Within ωB97M-V//ωB97X-D3(BJ), the gas-phase dissociation GaCl3(NMe3)⁺ (in loosely held pieces) → GaCl2(NMe3)⁺ + Cl (remark: not checked against measurements) is found to have a dissociation energy at 0 K of 1.78 eV. the dissociation of rearranged MoH2F3⁺ into MoHF3⁺ and H in the gas phase was studied in ωB97M-V//ωB97X-D3(BJ) (remark: not checked against measurements), where its dissociation energy at 0 K equals 2.51 eV. the separation of Mo(NH2)⁺ into Mo⁺ and NH2 fragments in vacuum was studied in ωB97M-V//ωB97X-D3(BJ) (remark: not checked against measurements), where its dissociation energy at 0 K equals 2.92 eV. the gas-phase dissociation GaH2(OtBu)⁻ → GaH2⁻ + OtBu was studied in ωB97M-V//ωB97X-D3(BJ) (remark: not checked against measurements), where its dissociation energy at 0 K equals 3.08 eV. the gas-phase dissociation RhMeCl⁻ → RhCl + CH3⁻ was studied in ωB97M-V//ωB97X-D3(BJ) (remark: not checked against measurements), where its dissociation energy at 0 K equals 4.14 eV. the gas-phase dissociation GeCl2(SMe2)⁻ (in loosely held pieces) → GeCl2⁻ + Me2S was studied in ωB97M-V//ωB97X-D3(BJ) (remark: not checked against measurements), where its dissociation energy at 0 K equals 0.35 eV. Within ωB97M-V//ωB97X-D3(BJ), the gas-phase dissociation TaO(OMe)2⁺ → TaO(OMe)⁺ + OCH3 (remark: not checked against measurements) is found to have a dissociation energy at 0 K of 5.01 eV. the gas-phase dissociation SnMe2(CF3)⁺ → SnMe2⁺ + CF3 was studied in ωB97M-V//ωB97X-D3(BJ) (remark: not checked against measurements), where its dissociation energy at 0 K equals 2.29 eV. Within ωB97M-V//ωB97X-D3(BJ), the gas-phase dissociation Mo(CO)(CNMe)⁻ → Mo(CO)⁻ + CNMe (CNMe: methyl isocyanide) (remark: not checked against measurements; unsure, as CCSD(T) disagrees; a ground state's spin is unsure; spin-contaminated) is found to have a dissociation energy at 0 K of 1.59 eV. the gas-phase dissociation MgBr(NH2)⁻ → MgBr⁻ + NH2 was studied in ωB97M-V//ωB97X-D3(BJ) (remark: not checked against measurements), where its dissociation energy at 0 K equals 2.45 eV. the ReOCl2⁻ + O dissociation channel of isolated ReO2Cl2⁻ was studied in ωB97M-V//ωB97X-D3(BJ) (remark: not checked against measurements), where its dissociation energy at 0 K equals 6.49 eV. the unimolecular decomposition NiCl2(NH3)⁻ → NH3 + NiCl2⁻ in vacuum was studied in ωB97M-V//ωB97X-D3(BJ) (remark: not checked against measurements), where its dissociation energy at 0 K equals 0.16 eV. Within ωB97M-V//ωB97X-D3(BJ), the OH⁺ + S dissociation channel of gaseous S(OH)⁺ (remark: not checked against measurements) is found to have a dissociation energy at 0 K of 6.93 eV. Within ωB97M-V//ωB97X-D3(BJ), the gas-phase dissociation BHBr2⁺ → BBr2 + H⁺ (remark: not checked against measurements) is found to have a dissociation energy at 0 K of 7.41 eV. Within ωB97M-V//ωB97X-D3(BJ), the gas-phase fragmentation of SnH2(PH3)⁺ to H⁺ and neutral SnH(PH3) (remark: not checked against measurements) is found to have a dissociation energy at 0 K of 8.67 eV. Within ωB97M-V//ωB97X-D3(BJ), the gas-phase dissociation SiMe3(NHMe)⁺ → SiMe3⁺ + NHMe (remark: not checked against measurements) is found to have a dissociation energy at 0 K of 2.44 eV.